DFT results

r2SCAN run on La₃YV₄O₁₆ (C222, #21) finished: V/N = 14.7 A^3/atom
r²SCAN+rVV10 shifted to the HSE06 gap run on Tl₂Cd₃Cl₈ (C2/m, #12) finished: refractive index extrapolated to infinite wavelength = 1.86, clamped-ion dielectric permittivity ε(∞) = 3.47, 589 nm refractive index = 1.91, long-wavelength Δn = 0.039, Δn(589 nm) = 0.046, Abbe number Vd = 27
r2SCAN run on La₅IrAg₂ (Pbam, #55) finished: ħω_p (intraband, unscreened) = 2.20 eV, lowest of the three principal unscreened plasma energies = 1.93 eV, energy of the lowest-lying plasmon = 11.27 eV, plasmonic figure of merit −ε′/ε″ at 633 nm = 0.59, fraction of incident sunlight absorbed by an opaque specimen = 39 %, luminous transmittance T_lum for a 10 nm thin film = 37 %
r2SCAN run on NbCuGa (Amm2, #38) finished: CIELAB lightness L* = 79, redness (a*) = 0.00, color parameter b* = 7, C* value in CIELAB color space = 7
r²SCAN+rVV10 run on C6H18F4GeP2 (P21/c) finished: m*_DOS (electrons) = 4.4 m₀, conduction-band effective DOS at 300 K = 2.3e+20 per cm³, ΔE to next CB = 0.00 eV, hole effective mass mh* = 5.6 m₀, density-of-states mass md* for holes = 5.2 m₀, hole effective density of states (Nv) at 300 K = 2.9e+20 per cm³
r2SCAN run on Ba₃Zn₂Ge₄ (C2/m, #12) finished: barium 5d density of states at the Fermi energy per eV per barium atom = 0.36, zinc 3d density of states at the Fermi energy per eV per zinc atom = 0.004, germanium 4s density of states at the Fermi energy per eV per germanium atom = 0.023, germanium 4p density of states at the Fermi energy per eV per germanium atom = 0.16
r2SCAN run on Mg2GaSn2 (Cmc21) finished: ħω_p (intraband, unscreened) = 5.14 eV, lowest of the three principal unscreened plasma energies = 3.78 eV, energy of the lowest-lying plasmon = 13.10 eV, plasmonic figure of merit −ε′/ε″ at 633 nm = 1.0, fraction of incident sunlight absorbed by an opaque specimen = 20 %, luminous transmittance T_lum for a 10 nm thin film = 11 %
r²SCAN+U run on BaCeI₄ (C2/c, #15) finished: N(EF) = 0.53 per eV per atom
r²SCAN+rVV10 run on MoSeS (molybdenum sulfide selenide) (P-3m1, #164) finished: m* of holes parallel to the (001) plane = 0.80 m₀, effective hole mass along the crystallographic c axis = 3.0 m₀
r2SCAN run on ErCoSi₂ (Cmcm, #63) finished: ε1 at 633 nm = 0.99, imaginary part of the relative permittivity at 633 nm = 11
r²SCAN+rVV10 run on In₃SnBi₂ (C2/c, #15) finished: V/N = 29.0 A^3/atom
r2SCAN run on Ti₂Ni₂Ga (Immm, #71) finished: small-sphere absorption in water over the 400–700 nm range = 13 μm²/μm³, small-sphere absorption in water over the 700–1350 nm range = 5.2 μm²/μm³